Calculated properties

According to r²SCAN+rVV10, the band of the O-H stretch of hydrogen-bonded OH bonded to two Zn (one mode per cell) at the reacting site after the step O-H* + Si(OEt)4 → O-Si(OEt)3* + EtOH on amorphous InGaZnO4 with 6.9 OH per nm² (1.2 nm² cell) (remark: such values missed their lab check in r2SCAN+rVV10; one small patch, and a learned potential made the glass; the product may have lower forms) has a harmonic wavenumber of 3567 cm-1 and a harmonic wavenumber with D in place of H of 2598 cm-1.
According to rev-vdW-DF2, the band of the symmetric N-H stretch of weakly hydrogen-bonded NH2 bonded to Si (one mode per cell) at the reacting site before the step N-H* + B2H6 → N-B2H5* + H2 on β-Si3N4(0001) with 6.0 NH2 and 6.0 NH per nm² (1.5 nm² cell) (remark: such values missed their lab check in r2SCAN+rVV10) has a harmonic wavenumber of 3392 cm-1.
At the RPBE at r²SCAN's lattice level, a boron-on-gallium substitution neighboring a phosphorus-on-nitrogen substitution in Ga1 N1 (charge 0, Cs symmetry, local vibrational mode: the 2nd highest of 7) (remark: may lie within the host's longitudinal optical band) shows a harmonic wavenumber of 761 cm-1.
According to r²SCAN+rVV10, the band of the bend of OH bonded to three Al (the lower in wavenumber of 2 such; one mode per cell) at the reacting site after the step O-SiMe3* + AlMe3 → O-AlMe2* + SiMe4 (earlier: SiMe3(NMe2) binds at O-H and loses NMe2 as HNMe2) on α-Al₂O₃(0001) (hydroxylated, bridging OH: 15.3 nm⁻²) (slab model with a cell area of 1.4 nm²) (remark: such values missed their lab check in r2SCAN+rVV10; the product may have lower forms; less sure, as it couples to atoms that were held) has a harmonic wavenumber of 822 cm-1.